First-principles data

LDA gives 5-layer AbACaCAbABcBCaC MoSe2 (sites lettered from the bottom, anions in capitals) (remark: not checked against measurements; the LDA lacks long-range dispersion) an interlayer binding energy per interface of 12.86 meV Å⁻².

PBEsol gives the band of the Si-O stretch of OH bonded to Mg and Si (one mode per cell) at the reacting site after the step O-SiMe3* + MgCp2 → O-Mg(C5H5)* + Si(C5H5)Me3 (earlier: SiMe3(NMe2) binds at O-H and loses NMe2 as HNMe2) on α-cristobalite SiO2(101) with 4.9 single silanols per nm² (1.6 nm² cell) (remark: such values missed their lab check in r2SCAN+rVV10; the product may have lower forms) a band position (harmonic approximation) of 835 cm⁻¹.

r2SCAN on r2SCAN+rVV10 geometries gives an unsupported (100) nanosheet comprising 6 cationic layers of antipolar Pbca-ZrO2 (indexed on a 10.1 × 5.3 × 5.1 Å cell, with 2 HCl taken up on each face per 27 Å² cell) (remark: not checked against measurements; the bare film is only metastable) an energy of adsorption on the initially bare film, per HCl (negative when energetically favoured) of -1.786 eV.

r2SCAN+rVV10 predicts that initially clean W(110) after adsorption of 10.6 N atoms per nm² (0.85 nm² cell) (remark: a rebuilt layer, which a real surface needn't reach; this method missed its lab check on level shifts) has a work function of 4.67 eV and a work function change relative to the unmodified surface of -0.27 eV.

LAK on r2SCAN geometries gives an O atom (bonded to 1 In and 3 Zn; 3.09 Å from the defect) at interstitial H (charge +1; as a hydroxyl; nearest metals Zn at 2.4 Å, Zn at 2.4 Å, Zn at 2.5 Å, Zn at 2.6 Å and In at 2.8 Å) in a-In-Zn-O (cation ratio In:Zn = 1:2) (remark: such values missed their lab check; a learned potential made the glass) an electric quadrupole coupling constant C_Q of the O-17 nucleus of 3.16 MHz.

G0W0@ωB97X-D3(BJ)//ωB97X-D3(BJ) predicts that gaseous Co(C2Me2)(CO)(NO) (name: (2-butyne)(carbonyl)(nitrosyl)cobalt) (remark: not checked against measurements; spin-contaminated) has a binding energy of occupied level 1, counted from the highest, with levels of like energy grouped of 7.9 eV, a binding energy of occupied level 2, counted from the highest, with levels of like energy grouped of 8.0 eV, a binding energy of occupied level 3, counted from the highest, with levels of like energy grouped of 8.2 eV, a binding energy of occupied level 4, counted from the highest, with levels of like energy grouped of 8.6 eV, a binding energy of occupied level 5, counted from the highest, with levels of like energy grouped of 8.7 eV and a binding energy of occupied level 6, counted from the highest, with levels of like energy grouped of 8.9 eV.

r2SCAN molecular dynamics gives the recoil ejection of H3O from the surface of amorphous HfO2 slab, bare before 10.0 HBr per nm² were added (kick along the outward normal to the group H3O as a whole, which has no covalent bonds to the surface and whose O lies 1.36 Å below the highest atom, 1.19 nm² cell at 0 K, one trajectory after a recoil of 6.074 eV) (remark: a learned potential made the glass) a peak restoring force on the H3O group of 0.98 eV/Å, a H3O height relative to its initial position at maximum force of 2.73 Å, an ejection angle from the surface normal as the H3O clears the surface of 9 degrees, an E∥ of H3O as it clears the surface of 0.07 eV, a kinetic energy of the H3O group about its centre of mass as it comes free of 0.03 eV and a kinetic energy of the substrate when the H3O group clears the surface of 0.09 eV.

rev-vdW-DF2//r2SCAN+rVV10 predicts that the reaction OH* → O* + H* (decomposition of an adsorbed fragment; the group's H moves to a surface N atom that is three or more bonds from its site, and its O atom bonds to a surface In atom that is two bonds from its site) at two bonded surface atoms (In-OH and N-H) on otherwise uncovered (10-10) surface of InN (1.61 nm² cell) (remark: not checked against measurements) has a ΔE_rxn of 0.20 eV and an energy of reaction to the product, lowest-energy site found of -0.18 eV.